Computed values

- h-BN-like GaN with 16.7% B substitution on the cation sublattice, layers constrained to be planar, clamped to the wurtzite phase's (0001) plane at 0% biaxial strain, one quasi-random Ga40B8N48 cell: r2SCAN+rVV10 cell volume normalized per cation site 21.80 Å^3, ratio of lattice constants c/a 1.739, mean in-plane stress (tensile positive) -8.2 GPa
- isolated neutral C–Pb atom pair, lowest electronic state found, head-on collision, by centre-of-mass energy: scalar-relativistic PBE0 (remark: not checked against measurements) internuclear separation at closest approach for E = 300 eV 0.676 Å, internuclear separation at closest approach for E = 1000 eV 0.4646 Å, internuclear separation at closest approach for E = 3000 eV 0.3072 Å
- bare Si(111), with adatoms and rest atoms (2×2), surface Si atom (bonded to 3 Si, and to Hf of the adsorbate; 1.1 Å below the adsorbate-free surface's top heavy atom) beside reacted HfCl4 (split into Cl3Hf (on Si) and Cl (on Si)), coverage 0.65 per nm²: r2SCAN ΔSCF on r2SCAN+rVV10 geometries (remark: its lab check passed, but had no case like this; the real surface's full reconstruction is left out; other products may be lower) Si 2p3/2 XPS peak position on a binding-energy scale zeroed at the adsorbate-free surface's vacuum level and calibrated with one measured line 103.86 eV, Si 2p3/2 chemical shift referenced to the substrate's own Si 2p3/2 line -0.22 eV, Si 2p3/2 XPS shift due to initial-state effects, measured from the substrate's own peak -0.15 eV, relaxation contribution to the Si 2p3/2 chemical shift with respect to the substrate peak -0.07 eV
- substitutional defect Ga_W in an unsupported 2H-WSe$_2$ sheet one monolayer thick: r2SCAN+rVV10 (remark: not checked against measurements) formation energy when neutral (from solid Ga and bcc W) 3.60 eV
- gas-phase CF$_2$ fragmenting into CF and atomic fluorine: B2GP-PLYP-D3(BJ)//ωB97X-D3(BJ) (remark: not checked against measurements) bond dissociation energy at 0 K 5.19 eV
- pyridine adsorbed on bare monoclinic ZrO2(-111), coverage 0.75 per nm², intact: RPA+rSE@PBEsol//r2SCAN+rVV10 (remark: not checked against measurements) adsorption energy, negative when adsorption is favourable -1.45 eV
- SiCl$_4$ adsorbed on 4H-SiC(000$\bar{1}$) with monolayer H termination of the top C atoms, coverage 1.02 per nm², intact: r2SCAN+rVV10 (remark: not checked against measurements) adsorption energy, negative when adsorption is favourable -0.34 eV
- free-standing porous graphene (one hexagon of six atoms removed, all 6 edge atoms singly H-terminated) with one N$_2$ molecule on it: r2SCAN+rVV10 ZPE correction (permeation TS minus free-gas reference) 0.052 eV
- polar orthorhombic (Pca21) ZrO2 with La on 12.5% of the cation sites and F on 6.25% of the anion sites, stress-free, one quasi-random Zr28La4O60F4 cell: r²SCAN average clamped static dielectric constant 26.4, ε$_{11}$^S (static, a = long axis) 22.6, κ along b (static, fixed strain) 27.5, clamped static relative permittivity along the polar axis c 29.0
- an O vacancy near the interface of amorphous La2O3 on amorphous SiO2, 0.5 Å into the amorphous La2O3 from interface 1, total charge +2, reaction: H in the O vacancy + H on a nearby anion → the vacancy + H2: r²SCAN (remark: one path at one site in one model; the end is hardly a minimum; more than one step, with one saddle converged; not checked against measurements) energy of the transition state relative to the final state 0.03 eV
- hexagonal Zr$_5$Ge$_3$ [P6$_3$/mcm], r2SCAN structure: LAK Fermi velocity averaged over the Fermi surface 4.10 ×10⁵ m/s
- LaPd [Cmcm], axes a < c < b: r2SCAN + Boltzmann transport with electron-phonon scattering (remark: this method missed its lab check on Hall coefficients for a constant mean free path) low-field Hall coefficient R$_0$ for H ∥ a at T = 295 K -1.46 ×10⁻¹⁰ m³/C, ordinary Hall coefficient for B ∥ b and ω$_{cτ}$ ≪ 1 at 295 K (R$_H$ < 0 for electrons) 1.12 ×10⁻¹⁰ m³/C, ordinary part of the weak-field Hall coefficient at 295 K for H//c (R$_H$ < 0 if electron-like) -0.380 ×10⁻¹⁰ m³/C, orientationally averaged weak-field ordinary Hall coefficient at 295 K -0.242 ×10⁻¹⁰ m³/C, lattice-scattering-limited Hall mobility at 295 K based on averages over directions 1.1 cm²/Vs
- gaseous TaHCl⁻, triplet, anion of: chlorohydridotantalum: ωB97M-V//ωB97X-D3(BJ) (remark: a ground state's spin is unsure) change in electronic energy from triplet to quintet 0.38 eV
- cubic nickel [Fm$\bar{3}$m], He bound to a monovacancy, ferromagnetic, He next to 12 Ni: RPBE QTAIM atomic charge q(He) -0.10 e, Bader atomic volume of helium 5.2 Å^3, local magnetic moment on He 0.01 Bohr magnetons, defect-induced change in the total magnetic moment -0.9 Bohr magnetons
- RuAl(110) with 1.0 F per nm² on its terrace, etch step *AlF + *F → AlF2(g) (the Al is an adatom, and takes F from the terrace), 1.00 nm² cell: r2SCAN+rVV10 (remark: r2SCAN+rVV10's magnetism here may be an artefact; the open-shell product is less sure) ZPVE correction to the reaction energy to the isolated products -0.04 eV
- non-crystalline In-Ga oxide of metal composition In:Ga = 2:1, In atom (bonded to 6 O; to 5 O without the defect; 2.70 Å from the defect) at interstitial H (charge -1; as a hydroxyl; nearest metals Ga at 2.4 Å, In at 2.5 Å, Ga at 2.6 Å, In at 2.6 Å and In at 2.7 Å): r²SCAN (remark: such values missed their lab check, which had only other elements; a learned potential made the glass; metals trap two of the electrons, and in HSE06 such forms are almost never as stable as charge +1) ¹¹⁵In NMR quadrupolar coupling parameter C_Q 204 MHz, asymmetry parameter of the nuclear quadrupole interaction 0.69
- an adlayer of atomic Co on Al/Co-terminated CoAl(110), 0.91 nm² cell: optB88-vdW//rev-vdW-DF2 (remark: not checked against measurements; lies above a mixture of thinner and denser layers in rev-vdW-DF2) ΔE$_f$ per adsorbate at 4.4 nm^-2 vs. Co(s), mean 0.83 eV, ΔE$_f$ per adsorbate at 8.8 nm^-2 vs. Co(s), mean 0.60 eV, ΔE$_f$ per adsorbate at 11.0 nm^-2 vs. Co(s), mean 0.55 eV, ΔE$_f$ per adsorbate at 13.2 nm^-2 vs. Co(s), mean 0.46 eV, ΔE$_f$ per adsorbate at 15.4 nm^-2 vs. Co(s), mean 0.38 eV
- gas-phase dissociation ZrCl4(NHMe2) → ZrCl3(NHMe2) + Cl: PBE0-D3(BJ)//ωB97X-D3(BJ) (remark: not checked against measurements) bond dissociation energy at 0 K 4.66 eV
- SiBrI$_2$(ads) on the mixed Si–Ti termination of C54-TiSi$_2$(131) (unit cell edges a < b < c): rev-vdW-DF2 (remark: some starts fell apart, so it may be short-lived) adsorbate net charge from Bader charge analysis -0.75 e, ΔΦ upon adsorption (1 adsorbate per 1.11 nm²) 0.43 eV, highest adsorbate normal-mode frequency (harmonic approximation) 386 1/cm
- one Ru atom on free-standing single-layer trigonal-prismatic (1H) MoS$_2$ with one top-face S vacancy, at 4% biaxial tensile strain: HSE06+rVV10 on r2SCAN+rVV10 geometries (remark: not checked against measurements; from below, a trap on the path costs more to leave) activation energy for passing through the sheet from above, starting from the landing site 2.24 eV, energy barrier for penetration through the sheet from below, measured from the landing site 0.67 eV
- P21/c Hf$_{0.5}$Zr$_{0.5}$O$_2$ with 3.12% of the cations replaced by Al and 3.12% by Ta, stress-free, one quasi-random Hf15Zr15AlTaO64 cell: PBEsol (remark: not checked against measurements) smallest pseudocubic lattice constant 5.099 Å, middle pseudocubic lattice parameter 5.165 Å, largest of the three pseudocubic cell lengths 5.284 Å
- triclinic Ta$_6$S [P$\bar{1}$], r2SCAN structure, axes a < c < b: PBEsol + Boltzmann transport with a constant relaxation time (remark: the same calculation in r2SCAN missed its lab check on Hall coefficients for a constant mean free path; the mean Hall coefficient's sign depends on the scattering that is assumed) orientationally averaged weak-field ordinary Hall coefficient at 295 K -4.12 ×10⁻¹⁰ m³/C
- cubic titanium(III) nitride [Fm$\bar{3}$m], under a constant hydrostatic pressure of 8 GPa, in tension along [100], other stresses relaxed, stress and strain counted from the hydrostatic state: r²SCAN (remark: past the first instability in r2SCAN) volume change at 10% tensile strain 6.9 %, volume change at 12.5% tensile strain 8.6 %, volume change at 15% tensile strain 10.3 %, volume change at 17.5% tensile strain 11.9 %, volume change at 20% tensile strain 13.7 %
- monoclinic HfO2 [P21/c], Co on Hf's site, charge 0, spin 5/2, about C1 symmetry, nucleus: Co with 6 O at 1.85 to 2.14 Å, part of the defect and with the most spin: HSE06 (remark: transition-metal guests' couplings missed their lab check; a lower, rearranged state exists; the orbital term is left out, and may be large) A$_{iso}$(⁵⁹Co) -134 MHz, ⁵⁹Co anisotropic HFCC T (A$_∥$ = a$_{iso}$ + 2T) 36.0 MHz